DFT results

crystal, space group, functional, bulk modulus [GPa]
Bi2OSe2, Cmc21, GGA-PBEsol, 46
KTe, Pbam, r²SCAN, 16
LaCuSi3, I4mm, HSE, 97
BInTaTi₂, P4/mmm, HSE, 159